Computed values

Compound & Symmetry & System & Functional & Average outward displacement of the defect's nearest neighbors [Å] & Maximum host-atom displacement [Å] \\
\hline
Ge1 O4 Sn1 & Pnc2 & neutral Sn-on-Ge antisite (Sn_Ge), 24-atom supercell & PBEsol & 0.115 & 0.142 \\
Hf2 O8 Ti1 V1 & P2/m & neutral O-site vacancy (v_O) (next to 2 Hf and 1 Ti), 24-atom supercell & PBEsol & 0.088 & 0.175 \\
Ga2Al2P3As & Pmm2 & neutral Al-on-P antisite (site 1 of 2), 32-atom cell & PBE & 0.111 & 0.222 \\
Ag1 Cs2 F6 Y1 & Fm3̄m & neutral Y-on-Ag antisite (Y_Ag), 40-atom supercell & LDA & -0.145 & 0.173 \\
C1 Si1 W2 & P6₃/mmc & neutral Si-site vacancy (V_Si), 32-atom supercell & PBE & 0.021 & 0.104 \\
C6 Ta5 Zr1 & P3̄m1 & neutral C-site vacancy (V_C) (site 3 of 3), 36-atom supercell & r2SCAN & 0.109 & 0.123 \\
TiCoSi & P31m & neutral Co vacancy, 27-atom cell & PBE & 0.004 & 0.090 \\
N3 Nb2 V1 & Pmn2₁ & neutral Nb-site vacancy (v_Nb) (site 1 of 2), 24-atom supercell & PBE & 0.079 & 0.134 \\